Simulation summary

Q: What does WC give for substitutional zirconium on the titanium site (site 2 of 3) in Ti4GeSi7 (C2) (1 of 8 replaced) (remark: doubtful: it includes the strain energy of another functional's geometry)?
A: The substitution energy is 0.1 eV.

Task: estimate the PBEsol result for a neutral Sb vacancy (next to 6 Te) in GeSb2SeTe3 (R3m) (under -1.5% of biaxial strain in the (0001) plane (on the ordered crystal's own axes), 28-atom cell).
Answer: theoretical gap between filled and empty levels 0.000 eV

Q: What does HSE06 give for a two-dimensional structure of Zr2S2TeSe?
A: The theoretical band gap is 0.5 eV.

Q: What does PBEsol give for substitutional tantalum on the zirconium site in ZrHf (P-6m2) (biaxial ε_∥ = +2% on (0001), doping level 1/18)?
A: The density of states within about 0.4 eV of the Fermi level is 0.999 states/eV per atom.